Simulation summary

r²SCAN ΔSCF on r²SCAN+rVV10 geometries run on hydroxyl-covered monoclinic ZrO2(-111) with a bridging OH density of 4.5 × 10¹⁴ cm⁻², C atom (bonded to 3 H and C; one of 2 alike) of intact adsorbed Ru(EtCp)2, θ = 0.75 nm⁻² (remark: its lab check passed, but had no case like this) finished: core-level C 1s binding energy (from the vacuum level of the adsorbate-free surface, calibrated to one measured line) = 289.87 eV
RPBE ΔSCF on r²SCAN+rVV10 geometries run on clean Pt(111) surface, C atom (in C2H5; bonded to 3 H and C; one of 2 alike) of reacted AlEt3 (split into C2H5Al (on Pt) and 2 × C2H5 (on Pt)), θ = 0.94 nm⁻² (remark: its lab check passed, but had no case like this; other products may be lower) finished: core-level C 1s binding energy (from the Fermi level, calibrated to one measured line) = 283.70 eV
r²SCAN ΔSCF on r²SCAN+rVV10 geometries run on clean Mo(110) surface, C atom (bonded to H, 2 C and Ru, and to Mo of the surface; C-C 1.43 to 1.50 Å, C-Ru 2.25 Å, C-surface Mo 2.55 Å) of intact adsorbed (benzene)(1,3-cyclohexadiene)ruthenium, θ = 0.89 nm⁻² (remark: its lab check passed, but had no case like this; partly dissociated, with a bond stretched by over 18%) finished: core-level C 1s binding energy (from the Fermi level, calibrated to one measured line) = 284.39 eV
PBEsol ΔSCF on r²SCAN+rVV10 geometries run on CoSi2(111) without adsorbates, its outer trilayer consisting of one Co plane between two Si planes, C atom (bonded to H and 2 C, and to Si and Co of the surface) of intact adsorbed NiCp2, θ = 0.91 nm⁻² (remark: its lab check passed, but had no case like this; partly dissociated, with a bond stretched by over 18%) finished: core-level C 1s binding energy (from the Fermi level, calibrated to one measured line) = 284.55 eV